Simulation summary

According to the study of a defect (r²SCAN, along one configuration coordinate), a substitutional magnesium impurity at the gallium site in indium gallium zinc oxide (space group R3m) has a width of the defect's emission band at half its height, at 300 K of 0.52 eV and a defect's Huang-Rhys factor of 11.9. At the the study of a defect (r²SCAN, along one configuration coordinate) level, a substitutional manganese impurity at the aluminum site in YAM (space group P21/c) shows a width of the defect's emission band at half its height, at 300 K of 0.82 eV and a defect's Huang-Rhys factor of 16.6. According to the study of a defect (r²SCAN, along one configuration coordinate), a substitutional aluminum impurity at the silicon site in alpha-quartz silica (space group P3221) has a width of the defect's emission band at half its height, at 300 K of 0.87 eV and a defect's Huang-Rhys factor of 15.7. At the the study of a defect (r²SCAN, along one configuration coordinate) level, a substitutional strontium impurity at the zirconium site in Zr3TiO8 (space group I-42m) shows a width of the defect's emission band at half its height, at 300 K of 0.66 eV and a defect's Huang-Rhys factor of 23.5. At the the study of a defect (r²SCAN, along one configuration coordinate) level, a substitutional silver impurity at the cadmium site in beta-cadmium diphosphide (space group P43212) shows a width of the defect's emission band at half its height, at 300 K of 0.18 eV and a defect's Huang-Rhys factor of 3.4. According to the study of a defect (r²SCAN+rVV10, along one configuration coordinate), Ag on Cd's site in MgCdSe2 (space group P-4m2) has a width of the defect's emission band at half its height, at 300 K of 0.28 eV and a defect's Huang-Rhys factor of 8.9. According to the study of a defect (r²SCAN, along one configuration coordinate), a substitutional aluminum impurity at the germanium site in α-germanium nitride has a width of the defect's emission band at half its height, at 300 K of 0.53 eV and a defect's Huang-Rhys factor of 10.8. At the the study of a defect (r²SCAN, along one configuration coordinate) level, a substitutional manganese impurity at the silicon site in zinc-blende silicon carbide shows a width of the defect's emission band at half its height, at 300 K of 0.39 eV and a defect's Huang-Rhys factor of 3.9. According to the study of a defect (r²SCAN+rVV10, along one configuration coordinate), a substitutional arsenic impurity at the sulfur site in Ag2CdSiSe3S (space group Cm) has a width of the defect's emission band at half its height, at 300 K of 0.25 eV and a defect's Huang-Rhys factor of 7.3. At the the study of a defect (r²SCAN+rVV10, along one configuration coordinate) level, a substitutional vanadium impurity at the arsenic site in As16S17 (space group P1) shows a width of the defect's emission band at half its height, at 300 K of 0.39 eV and a defect's Huang-Rhys factor of 32.3. According to the study of a defect (r²SCAN, along one configuration coordinate), a substitutional mercury impurity at the aluminum site in wurtzite aluminum nitride (space group P63mc) has a width of the defect's emission band at half its height, at 300 K of 0.46 eV and a defect's Huang-Rhys factor of 5.2. According to the study of a defect (r²SCAN+rVV10, along one configuration coordinate), a substitutional vanadium impurity at the germanium site in Ag2HgGeSe2S2 (space group C2) has a width of the defect's emission band at half its height, at 300 K of 0.29 eV and a defect's Huang-Rhys factor of 8.6.